Calculated properties

According to DFT-r2SCAN, a Zn atom (neighbours O at 1.91, 2.01, 2.02 and 2.12 Å; H at 1.79 Å; nearest metal In at 3.04 Å; 1.79 Å from the defect) at interstitial H (charge 0; as H on metal; nearest metals Zn at 1.8 Å, Zn at 1.8 Å, Zn at 3.4 Å, Zn at 3.4 Å and Ga at 3.5 Å) in reduced-density amorphous InGaZnO$_4$ (ρ = 5.53 g cm⁻³) (remark: a learned potential made the glass; the isotropic part lacks core polarization; this form is never the stable one in HSE06) has an a$_{iso}$(⁶⁷Zn) of -47.3 MHz, a ⁶⁷Zn hyperfine coupling A$_{xx}$ (smallest-magnitude principal value) of -29.4 MHz, a principal value of A(⁶⁷Zn) with the second-largest magnitude of -49.9 MHz and a ⁶⁷Zn HFC tensor principal value of greatest magnitude of -62.4 MHz.